First-principles data

crystal & symmetry & functional & result \\
\hline
titanium niobium oxide (Ti$_{3}$NbO$_{8}$) & Cmc2$_{1}$ & r²SCAN+U & m$_{h}$* along a 1.6 m0; hole effective mass along the b axis 2.2 m0; hole effective mass along the c axis 22 m0 \\
Cs3 K1 O5 Sb2 & Cm & r²SCAN+rVV10 & hole effective mass at 9° from [10$\bar{1}$] 2.4 m0; hole mass 24° off the ab-plane normal 5.3 m0; hole effective mass along the b axis 7.2 m0 \\
Br1 Cl1 Hg1 & P2$_{1}$/m & r²SCAN+rVV10 & effective mass of holes at 10° to the bc-plane normal 1.2 m0; hole effective mass along the b axis 1.9 m0; hole effective mass at 10 degrees from the crystallographic c direction 4.0 m0 \\
platinum tin sulfide (Pt$_{2}$SnS$_{6}$) & C2/m & r²SCAN+rVV10 & hole effective mass at 5° from the a axis 0.71 m0; hole effective mass along the b axis 1.8 m0; hole mass 5° off the ab-plane normal 3.7 m0 \\
C$_{15}$H$_{17}$NO & P2$_{1}$ & r²SCAN+rVV10 & hole effective mass along the b axis 2.7 m0; hole effective mass at 5° from the a axis 7.8 m0; hole mass 5° off the ab-plane normal 40 m0 \\
potassium copper magnesium chloride (K$_{2}$Cu$_{2}$MgCl$_{6}$) & C2/m & r²SCAN+rVV10 & hole effective mass along the b axis 1.4 m0; hole effective mass at 2° from the a axis 5.5 m0 \\
SrLaCuSe3 & P21/m & r²SCAN+rVV10 & hole effective mass along the b axis 0.42 m0; hole mass 3° off the ab-plane normal 40 m0 \\
SmCuW2O8 & P-1 & r2SCAN & hole effective mass at 22° from [110] 2.3 m0; hole effective mass at 22° from the a axis 5.4 m0 \\
C6H24F2N12O10P2 & P1 & r²SCAN+rVV10 & hole effective mass at 2° from [011] 5.1 m0 \\
potassium terbium yttrium selenide (K$_{2}$TbYSe$_{4}$) & P2/m & r²SCAN+rVV10 & hole effective mass along the b axis 0.51 m0; m$_{h}$* along a 0.52 m0; out-of-plane hole effective mass (⊥ ab) 2.9 m0 \\
P1 S4 Tl3 & Pnma & r²SCAN+rVV10 & hole effective mass along the b axis 0.49 m0; m$_{h}$* along a 1.6 m0; hole effective mass along the c axis 7.9 m0 \\
zinc manganese fluoride (ZnMnF$_{6}$) & R$\bar{3}$ & r²SCAN+U & m$_{h}$* (ab plane) 10 m0; hole effective mass along the c axis 13 m0 \\
CsZnF3 & P63/mmc & r2SCAN & m$_{h}$* (ab plane) 14 m0; hole effective mass along the c axis 4.6 m0 \\
francium lanthanum manganese selenide (FrLaMnSe$_{3}$) & Cmcm & r²SCAN+rVV10 & m$_{h}$* along a 1.7 m0; hole effective mass along the c axis 4.4 m0; hole effective mass along the b axis 6.9 m0 \\
Fe1 O6 Sb1 Sr2 & I4/m & r²SCAN+U & m$_{h}$* (ab plane) 0.69 m0 \\
Ca4 P2 Te1 & I$\bar{4}$2d & r²SCAN+rVV10 & m$_{h}$* (ab plane) 0.60 m0; hole effective mass along the c axis 0.56 m0 \\
C4H20B20Te4 & P-1 & r²SCAN+rVV10 & hole effective mass at 21° from [1$\bar{1}$1] 2.4 m0; hole effective mass at 19° from [1$\bar{1}$$\bar{1}$] 4.2 m0; hole effective mass at 13° from [11$\bar{1}$] 10 m0 \\
MgVAsO6 & P-31c & r2SCAN & m$_{h}$* (ab plane) 5.3 m0; hole effective mass along the c axis 1.2 m0 \\
C$_{19}$H$_{11}$NO$_{2}$RuS & P$\bar{1}$ & r²SCAN+rVV10 & hole effective mass at 8 degrees from the crystallographic c direction 5.8 m0; hole effective mass at 8° from the normal to the ac plane 21 m0 \\
Cu2VO3(PO4) & Cm & r2SCAN & hole effective mass at 7° from the a axis 3.0 m0; hole mass 7° off the ab-plane normal 9.8 m0; hole effective mass along the b axis 26 m0 \\
Yb(NO3)3 & P21/c & r²SCAN+rVV10 & hole effective mass along the b axis 2.6 m0 \\
hodgkinsonite (Zn$_{2}$MnSiO$_{4}$(OH)$_{2}$) & - & r²SCAN+U & hole effective mass along the c axis 5.2 m0; hole effective mass along the b axis 7.8 m0 \\
barium zinc manganese fluoride (BaZnMnF$_{6}$) & P312 & r²SCAN+U & m$_{h}$* (ab plane) 28 m0 \\
AuSnPSe3 & P-1 & r²SCAN+rVV10 & effective mass of holes at 12° to the bc-plane normal 0.38 m0; hole mass 17° off the ab-plane normal 0.86 m0; hole effective mass at 18° from the b axis 2.2 m0 \\